Computed values

compound	case	method	remark	BE(C 1s) relative to E_vac of the surface prior to adsorption (single-line experimental calibration) [eV]
a-SiO2 with OH coverage of 4.1 nm⁻²	C atom (in a molecule with no bond to the surface; bonded to 3 H and Hf; C-Hf 2.27 Å) of intact adsorbed HfCp2Me2, surface concentration Γ = 0.69 nm⁻²	r2SCAN ΔSCF on r2SCAN+rVV10 geometries	its lab check passed, but had no case like this; one small patch, and a learned potential made the glass; the surface is metastable, as it has a lower form	288.59